DFT results

F adatom on bare InP(110)
functional: r2SCAN+rVV10
remark: this method missed its lab check on barriers; the search for paths was incomplete; a saddle lies slightly off the traced path; a lower route may have been missed
hopping diffusion barrier in the easiest direction: 0.326 eV
hopping diffusion barrier in the second easiest direction: 1.006 eV